Simulation summary

MgCo₂ in P6₃/mmc, in the ferromagnetic phase by DFT-LDA → heat of formation 0.0 eV/atom
MgZnO2 in Cm by GGA-PBEsol → calculated band gap 1.9 eV; vs measured: Mg0.5Zn0.5O (alloy): band gap 4.5 eV (film)